Simulation summary

According to r2SCAN+rVV10, rhombohedral magnesium scandium sulfide in R$\bar{3}$m has a directional harmonic mean hole mass ⟨1/m$_{h}$*⟩⁻¹ of 1.745 m0. At the r2SCAN+D3(BJ) level, monoclinic C$_{18}$H$_{8}$N$_{4}$S$_{2}$ in C2/m (remark: doubtful) shows a directional harmonic mean hole mass ⟨1/m$_{h}$*⟩⁻¹ of 2.266 m0. At the rev-vdW-DF2 level, KAg2PCl6 in R3 shows a directional harmonic mean hole mass ⟨1/m$_{h}$*⟩⁻¹ of 1.355 m0. At the vdW-DF-cx level, orthorhombic Y$_{4}$S$_{3}$O$_{4}$ in Amm2 (external pressure of 4.5 GPa) shows a directional harmonic mean hole mass ⟨1/m$_{h}$*⟩⁻¹ of 0.898 m0. According to r2SCAN meta-GGA, monoclinic Cs$_{2}$BaSn$_{2}$Te$_{4}$ in C2/m has a directional harmonic mean hole mass ⟨1/m$_{h}$*⟩⁻¹ of 0.619 m0. According to HSE06 hybrid DFT, orthorhombic aluminum tetraoxycarbide in Cmc2$_{1}$ (strained +6.75% in shear between [010] and [100]) (remark: doubtful) has a directional harmonic mean hole mass ⟨1/m$_{h}$*⟩⁻¹ of 4.692 m0. At the rVV10 level, C16H22Br6F2N2Pb in P-1 (remark: doubtful: two programs disagree under rVV10) shows a directional harmonic mean hole mass ⟨1/m$_{h}$*⟩⁻¹ of 1.993 m0. At the r2SCAN meta-GGA level, CuCN in P6mm (+2.4% biaxial strain in the (11-20) plane, other dimensions held) shows a directional harmonic mean hole mass ⟨1/m$_{h}$*⟩⁻¹ of 2.301 m0 and a mean in-plane stress (negative in compression) of 6.847 GPa.